First-principles data

With r2SCAN, we obtain for Ac2O7Sn2 [No. 227] a net spin moment of 0.00 μ_B/atom. Calculations on a (100) slab of Al4AuCsGa2 [No. 123] with r2SCAN+rVV10 yield a γ_surf of 0.71 J m-2. With r2SCAN+rVV10, we obtain for F9H7K2 [No. 1] a mass density of 1.84 g/cm³, an E_hull (compound itself excluded from the hull) of 19 meV atom⁻¹ and an atomization energy per atom of 3.50 eV/atom. With VASP (PBEsol), we obtain for 10^18.5 cm⁻³ Ge-doped BP from growth at 1100 °C and anion share 0.3 (remark: in holes, at the solubility limit) a log₁₀ of the upper limit on doping in cm⁻³ of 17.41.